* Langmuir–Hinshelwood step cyclo[C(CH2CH3)CCHCHCH](a) + O(a) → cyclo[C(CHCH3)CCHCHCH](a) + OH(a) over Ru(10-15): harmonic transition-state theory on RPBE//rev-vdW-DF2 200 °C forward rate constant per site at unit coverages, log10(k/s⁻¹) -0.2, 300 °C forward rate constant per site at unit coverages, log10(k/s⁻¹) 2.1, 400 °C forward rate constant per site at unit coverages, log10(k/s⁻¹) 3.8, common logarithm of the rate constant of the back reaction in s⁻¹ per site, at 300 °C and unit coverages 2.9